Simulation summary

Q: What does ωB97M-V/SMD//B3LYP-D4 give for NH₄⁺-assisted cleavage by F⁻ of the Si–Ge bond in a Si(GeH₃)₂(OH)-GeH₃ cluster representing SiGe in water (3 further explicit waters, etchant at 1 mol/L, its parts already together, associative path) (remark: this method missed its lab check; the vibrations don't confirm a saddle)?
A: The electronic energy of the first saddle point (Si–F bond formation) measured from the separated reactants is -25.8 kJ mol⁻¹.

Task: estimate the ωB97M-V/SMD//B3LYP-D4 result for the wet-etch step in which HBr in water breaks the Ga-P bond of the GaP cluster model Ga(OH)₂(H₂O)-PH₂ (3 further explicit waters, etchant at 1 mol/L, its parts already together, a path on which the metal first binds the new group) (remark: this method missed its lab check; the vibrations don't confirm a saddle; includes the metal's uptake of water; the metal may hold too few waters).
Answer: electronic energy of the first saddle point (Ga–Br bond formation) measured from the separated reactants -85.3 kJ mol⁻¹